{"compound": "corundum-type V2O3", "space_group": "R-3c", "system": "at 3 GPa", "method": "HSE06 hybrid DFT", "highest spin moment of any atom [μ_B]": 1.895, "observed": "V2O3 (R-3c) at ambient pressure: ordered moment = 1.2 μB (for V)"}
{"compound": "Pb₂FeSbO₆", "space_group": "Fm3̄m", "method": "r2SCAN meta-GGA", "remark": "not the ground state", "highest spin moment of any atom [μ_B]": 4.125}